Relaxed structures from a DFT study of Te at the coincidence interface of Cu(111) with β-Si3N4(0001)

They can include metastable forms and reference structures, such as a clean host or a free molecule. Learned potentials proposed many of the starting structures, and made any amorphous part.

A slab (Cu59N32Si24Te), relaxed in r2SCAN with the first 23 atoms held:
116
Lattice="7.5849 0 0 -3.7924 6.5687 0 0 0 37.65" pbc="T T F"
N 2.398 0.211 15.464
N 6.218 1.977 15.464
Si 0.215 2.674 15.516
N 0.006 4.386 15.549
N 2.779 4.402 15.464
Si -1.581 5.061 15.516
Si 1.384 5.423 15.516
Si 2.376 1.151 16.909
Si 5.415 1.488 16.909
N 1.024 2.183 16.947
N 3.798 2.197 16.91
Si 3.604 3.951 16.909
N -2.411 4.607 16.947
N 1.406 6.37 16.947
Cu 0.073 2.856 18.585
Cu -1.353 5.094 18.585
Cu 1.298 5.21 18.585
Cu 3.698 0.677 18.944
Cu 5.165 2.87 18.944
Cu 2.532 3.043 18.944
Cu 1.276 0.68 18.962
Cu 6.373 0.77 18.962
Cu 3.747 5.14 18.962
N 0.006 4.386 6.497
N 2.367 0.26 6.713
N 6.192 1.926 6.713
N 2.837 4.405 6.713
Si -0.025 2.71 6.967
Si 1.474 5.198 6.968
Si -1.43 5.252 6.968
Si 2.404 1.184 8.117
Si 5.373 1.495 8.117
Si 3.619 3.911 8.117
N 3.799 2.197 8.158
N 1.031 2.269 8.219
N -2.34 4.557 8.219
N 1.327 6.333 8.219
N 2.35 0.248 9.641
N 6.21 1.917 9.641
N 0.006 4.386 9.645
N 2.835 4.426 9.641
Si 0.184 2.659 9.696
Si -1.579 5.095 9.696
Si 1.413 5.404 9.696
Si 2.412 1.171 11.101
Si 5.381 1.509 11.101
N 1.014 2.193 11.132
N 3.798 2.197 11.112
Si 3.603 3.911 11.101
N -2.397 4.611 11.132
N 1.402 6.355 11.132
N 2.387 0.226 12.564
N 6.211 1.96 12.564
Si 0.203 2.672 12.588
N 0.006 4.386 12.589
N 2.797 4.405 12.564
Si -1.577 5.072 12.588
Si 1.392 5.414 12.589
Si 2.41 1.169 14.017
Si 5.383 1.508 14.017
N 1.011 2.185 14.038
N 3.798 2.197 14.043
Si 3.603 3.913 14.017
N -2.402 4.617 14.038
N 1.41 6.357 14.038
Cu 0.006 4.394 20.651
Cu 5.055 0.007 20.93
Cu -1.213 2.22 20.942
Cu 1.267 2.218 20.925
Cu -2.507 4.391 20.925
Cu 2.497 4.423 20.939
Cu -1.264 6.534 20.94
Cu 0.005 0.012 20.98
Cu 3.799 2.203 20.957
Cu 0.013 1.485 23.011
Cu 2.526 1.471 22.981
Cu 5.074 1.487 22.99
Cu -1.242 3.683 22.951
Cu 1.252 3.684 22.956
Cu 3.791 3.684 22.985
Cu 0.006 5.844 22.963
Cu -2.521 5.862 23.011
Cu 2.527 5.863 23.011
Cu 3.796 0.757 25.031
Cu 2.522 2.947 25.026
Cu 0.006 2.958 25.042
Cu 5.065 2.96 25.031
Cu -1.256 5.137 25.044
Cu 1.272 0.766 25.087
Cu 6.326 0.757 25.063
Cu 1.263 5.14 25.053
Cu 3.798 5.147 25.062
Cu 2.545 0.03 27.129
Cu 5.068 0.029 27.124
Cu -1.258 2.225 27.086
Cu 1.263 2.249 27.137
Cu 3.789 2.226 27.076
Cu -2.526 4.428 27.095
Cu 0.004 4.421 27.12
Cu 2.525 4.43 27.102
Cu -0.011 0.034 27.15
Cu 2.515 1.504 29.138
Cu 5.066 1.507 29.1
Cu 3.786 3.713 29.091
Cu -0.015 1.531 29.173
Cu -1.26 3.697 29.154
Cu 1.268 3.75 29.188
Cu -2.516 5.862 29.168
Cu 0.027 5.871 29.199
Cu 3.686 5.179 31.021
Cu 6.281 0.731 31.05
Cu 1.235 0.755 31.106
Cu 5.011 2.967 31.061
Cu 3.757 0.84 31.17
Cu 2.537 2.92 31.163
Te 1.102 5.083 31.603

A slab (Cu60N32Si24Te), relaxed in r2SCAN with the first 23 atoms held:
117
Lattice="7.5849 0 0 -3.7924 6.5687 0 0 0 37.65" pbc="T T F"
N 2.398 0.211 15.464
N 6.218 1.977 15.464
Si 0.215 2.674 15.516
N 0.006 4.386 15.549
N 2.779 4.402 15.464
Si -1.581 5.061 15.516
Si 1.384 5.423 15.516
Si 2.376 1.151 16.909
Si 5.415 1.488 16.909
N 1.024 2.183 16.947
N 3.798 2.197 16.91
Si 3.604 3.951 16.909
N -2.411 4.607 16.947
N 1.406 6.37 16.947
Cu 0.073 2.856 18.585
Cu -1.353 5.094 18.585
Cu 1.298 5.21 18.585
Cu 3.698 0.677 18.944
Cu 5.165 2.87 18.944
Cu 2.532 3.043 18.944
Cu 1.276 0.68 18.962
Cu 6.373 0.77 18.962
Cu 3.747 5.14 18.962
Te 1.561 0.899 5.181
N 0.23 4.325 6.431
Si 0.283 2.54 6.683
N 2.977 4.434 6.722
N -1.536 6.373 6.834
N -1.426 2.592 6.87
Si 1.589 5.207 6.924
Si -1.404 4.534 7.02
Si 5.363 1.631 8.122
N 3.721 2.108 8.092
N 1.455 6.414 8.131
Si 2.395 0.987 8.15
N 1.005 2.053 8.181
Si 3.581 3.856 8.168
N -2.404 4.455 8.408
N 6.199 1.944 9.646
Si 0.208 2.619 9.623
N 0.039 4.369 9.55
Si 1.424 5.433 9.644
N 2.406 0.168 9.687
N 2.79 4.38 9.659
Si -1.568 5.026 9.753
Si 2.415 1.153 11.107
Si 5.383 1.506 11.098
N 1.006 2.164 11.1
N 3.796 2.185 11.097
Si 3.594 3.897 11.114
N 1.41 6.35 11.106
N -2.401 4.585 11.183
N 2.392 0.221 12.574
N 6.213 1.949 12.56
Si 0.206 2.66 12.565
N 0.008 4.379 12.564
N 2.792 4.396 12.569
Si -1.575 5.067 12.612
Si 1.391 5.41 12.573
Si 2.409 1.171 14.02
Si 5.385 1.503 14.016
N 1.008 2.186 14.029
N 3.801 2.195 14.04
Si 3.602 3.91 14.022
N 1.408 6.351 14.029
N -2.403 4.612 14.051
Cu 0.005 4.387 20.654
Cu -1.214 2.215 20.94
Cu 1.267 2.21 20.926
Cu -2.511 4.383 20.927
Cu 2.495 4.416 20.94
Cu -1.266 6.528 20.94
Cu 1.258 6.567 20.927
Cu 0.005 0.008 20.981
Cu 3.797 2.197 20.958
Cu 0.003 1.477 23.006
Cu 2.523 1.46 22.987
Cu 5.068 1.471 22.989
Cu -1.25 3.67 22.96
Cu 1.245 3.669 22.956
Cu 3.784 3.669 22.988
Cu -2.527 5.843 23.007
Cu -0.001 5.832 22.959
Cu 2.521 5.85 23.005
Cu 3.792 0.737 25.037
Cu -0.002 2.937 25.05
Cu 2.517 2.931 25.035
Cu 5.054 2.938 25.036
Cu 1.254 5.121 25.049
Cu 1.255 0.742 25.061
Cu 6.32 0.737 25.062
Cu -1.265 5.116 25.051
Cu 3.791 5.125 25.061
Cu 2.52 0.012 27.103
Cu 5.048 0.011 27.11
Cu 7.576 0.013 27.141
Cu -1.271 2.205 27.1
Cu 1.254 2.206 27.111
Cu 3.783 2.203 27.096
Cu -2.534 4.395 27.112
Cu -0.009 4.392 27.124
Cu 2.518 4.394 27.1
Cu 2.498 1.465 29.137
Cu 5.061 1.467 29.137
Cu 3.778 3.685 29.137
Cu -0.015 1.512 29.185
Cu -1.262 3.674 29.186
Cu 1.236 3.676 29.188
Cu -2.511 5.839 29.184
Cu -0.014 5.836 29.186
Cu 2.484 5.835 29.187
Cu 1.249 0.745 31.134
Cu 6.309 0.742 31.136
Cu 3.78 0.787 31.123
Cu 2.554 2.912 31.124
Cu 5.006 2.912 31.123
Cu 3.783 5.127 31.135

A slab (Cu59N32Si24Te), relaxed in r2SCAN with the first 23 atoms held:
116
Lattice="7.5849 0 0 -3.7924 6.5687 0 0 0 37.65" pbc="T T F"
N 2.398 0.211 15.464
N 6.218 1.977 15.464
Si 0.215 2.674 15.516
N 0.006 4.386 15.549
N 2.779 4.402 15.464
Si -1.581 5.061 15.516
Si 1.384 5.423 15.516
Si 2.376 1.151 16.909
Si 5.415 1.488 16.909
N 1.024 2.183 16.947
N 3.798 2.197 16.91
Si 3.604 3.951 16.909
N -2.411 4.607 16.947
N 1.406 6.37 16.947
Cu 0.073 2.856 18.585
Cu -1.353 5.094 18.585
Cu 1.298 5.21 18.585
Cu 3.698 0.677 18.944
Cu 5.165 2.87 18.944
Cu 2.532 3.043 18.944
Cu 1.276 0.68 18.962
Cu 6.373 0.77 18.962
Cu 3.747 5.14 18.962
N 0.006 4.386 6.497
N 2.367 0.26 6.712
N 6.192 1.925 6.712
N 2.837 4.405 6.713
Si -0.025 2.71 6.967
Si 1.473 5.198 6.967
Si -1.43 5.251 6.967
Si 2.404 1.184 8.116
Si 5.373 1.495 8.116
Si 3.619 3.911 8.116
N 3.798 2.197 8.156
N 1.031 2.269 8.219
N -2.34 4.557 8.218
N 1.327 6.332 8.219
N 2.35 0.248 9.641
N 6.21 1.916 9.641
N 0.006 4.386 9.645
N 2.835 4.425 9.641
Si 0.184 2.659 9.695
Si -1.579 5.095 9.695
Si 1.413 5.404 9.695
Si 2.412 1.17 11.101
Si 5.38 1.509 11.101
N 1.013 2.193 11.132
N 3.798 2.197 11.111
Si 3.603 3.91 11.101
N -2.397 4.611 11.132
N 1.402 6.355 11.132
N 2.387 0.226 12.563
N 6.211 1.96 12.563
Si 0.203 2.672 12.588
N 0.006 4.386 12.589
N 2.797 4.404 12.563
Si -1.577 5.072 12.588
Si 1.392 5.414 12.588
Si 2.41 1.169 14.017
Si 5.383 1.508 14.017
N 1.011 2.185 14.038
N 3.798 2.197 14.043
Si 3.603 3.913 14.017
N -2.403 4.617 14.038
N 1.41 6.357 14.038
Cu -0.002 4.392 20.654
Cu 5.047 0.004 20.928
Cu -1.221 2.22 20.941
Cu 1.259 2.217 20.921
Cu -2.517 4.386 20.928
Cu 2.487 4.422 20.936
Cu -1.272 6.533 20.939
Cu -0.002 0.012 20.982
Cu 3.791 2.201 20.954
Cu -0.004 1.484 23.005
Cu 2.512 1.47 22.982
Cu 5.058 1.482 22.983
Cu -1.259 3.677 22.962
Cu 1.237 3.676 22.953
Cu 3.774 3.675 22.987
Cu -0.01 5.839 22.96
Cu -2.536 5.85 23.005
Cu 2.515 5.857 23.01
Cu 3.777 0.753 25.026
Cu -0.014 2.949 25.044
Cu 2.5 2.94 25.038
Cu 5.04 2.949 25.04
Cu -1.281 5.129 25.047
Cu 1.242 5.13 25.042
Cu 1.242 0.752 25.061
Cu 6.301 0.758 25.057
Cu 3.783 5.133 25.066
Cu 2.502 0.025 27.101
Cu 5.031 0.024 27.095
Cu 7.552 0.028 27.125
Cu -1.276 2.238 27.114
Cu 1.235 2.235 27.126
Cu 3.759 2.22 27.087
Cu -2.532 4.404 27.136
Cu -0.012 4.394 27.111
Cu 2.492 4.4 27.106
Cu 2.48 1.497 29.123
Cu 5.036 1.503 29.124
Cu 3.75 3.69 29.119
Cu -0.031 5.861 29.108
Cu -0.026 1.516 29.163
Cu -1.241 3.693 29.23
Cu 2.457 5.832 29.155
Cu -2.575 5.869 29.175
Cu 1.191 0.771 31.131
Cu 3.713 0.765 31.141
Cu 6.265 0.78 31.119
Cu 4.903 2.934 31.132
Cu 2.345 3.021 31.051
Cu 3.702 5.159 31.131
Te 0.196 4.555 31.325
